DFT results

Task: estimate the r2SCAN+rVV10 result for Li2CaSiO4 (I-42m, tetragonal).
Answer: modulus of rigidity 63 GPa and Young modulus 158 GPa

Q: What does r2SCAN+U give for Ni7O8 (Fm-3m, cubic)?
A: The modulus of rigidity is 99 GPa and the Young modulus is 252 GPa.

Q: What does r2SCAN+rVV10 give for Ca3Al2O6 (R-3, rhombohedral)?
A: The modulus of rigidity is 55 GPa and the Young modulus is 143 GPa.
As measured, Ca3Al2O6 (Pa-3) has a Young's modulus of 145 GPa.

Q: What does r²SCAN give for C14 HfFe2?
A: The modulus of rigidity is 92 GPa and the Young modulus is 229 GPa.

Q: What does r²SCAN give for Na2CrO4 (Cmcm, orthorhombic)?
A: The modulus of rigidity is 22 GPa and the Young modulus is 57 GPa.

Task: estimate the r²SCAN result for SrAl2Ge2 (P-3m1).
Answer: modulus of rigidity 45 GPa and Young modulus 109 GPa

Task: estimate the r2SCAN+U result for CaCr3(P2O7)2 (P2_1/c, monoclinic).
Answer: modulus of rigidity 41 GPa and Young modulus 105 GPa

Task: estimate the r²SCAN result for Mg3Pd4Bi (R-3m, rhombohedral).
Answer: modulus of rigidity 32 GPa and Young modulus 86 GPa